DFT results

r²SCAN+rVV10 run on a-Si3N4 with 4.3 NH2/nm² and 4.3 NH/nm², inhibitor layer of isopropanol (bound by iPrOH → C3H7O* + H*, opening a bond of the surface), A = 1.16 nm², θ = 0.9 molecules nm⁻² (remark: one patch of a glass that a learned potential made; sensitive to the site; the slab has a lower form; this layer may not form) finished: mean surface-adsorbate O-Si bond length = 1.66 angstrom, mean charge of a molecule's largest adsorbed fragment from Bader analysis = -0.86 e, change in surface dipole moment per simulation cell from the uninhibited surface (positive when its positive end faces outward) = 0.13 e Å